DFT results

Task: estimate the r2SCAN+rVV10 result for Er(OH)2Cl (space group P2_1/m, no. 11).
Answer: elastic constant (C11) 122 GPa, elastic constant (C12) 52.0 GPa, elastic constant (C13) 20.5 GPa, elastic constant (C22) 169 GPa, elastic constant (C23) 44.7 GPa and elastic constant (C33) 101 GPa

Q: What does DFT (r2SCAN) give for Zr2NiIr3Si4 (space group P-4m2, no. 115)?
A: The elastic constant (C11) is 259 GPa, the elastic constant (C12) is 156 GPa, the elastic constant (C13) is 197 GPa, the elastic constant (C33) is 285 GPa, the elastic constant (C44) is 74.0 GPa and the elastic constant (C66) is 96.1 GPa.

Task: estimate the DFT (r2SCAN) result for La2Ti3O9 (space group C2/m, no. 12).
Answer: elastic constant (C11) 339 GPa, elastic constant (C12) 119 GPa, elastic constant (C13) 148 GPa, elastic constant (C22) 335 GPa, elastic constant (C23) 141 GPa and elastic constant (C33) 321 GPa

Q: What does DFT (r2SCAN) give for Ir2Ga5 (space group C2/c, no. 15)?
A: The elastic constant (C11) is 222 GPa, the elastic constant (C12) is 65.8 GPa, the elastic constant (C13) is 91.2 GPa, the elastic constant (C22) is 210 GPa, the elastic constant (C23) is 88.4 GPa and the elastic constant (C33) is 222 GPa.